Compound  Space group  Case  Method  Median MFP of heat-carrying phonons [nm]  Median group velocity vg of the heat carriers [km/s]  Median phonon scattering time for heat-carrying modes [ps]
aluminum orthotantalate (AlTaO₄)  P2₁/c  at T = 600 K  r2SCAN  6.6  3.4  2.0